Calculated properties

formula; symmetry; functional; average electron effective mass [m0]
CuHg₂GaSe₂S₂; P1; HSE06; 0.08
Sr₃STe₂; P3̄m1; r2SCAN; 0.38